Calculated properties

Crystal & Symmetry & Theory & Energy of formation [eV per atom] \\
\hline
Zn$_{2}$HgSbI$_{3}$ & Pm & r²SCAN+SOC & -0.50 \\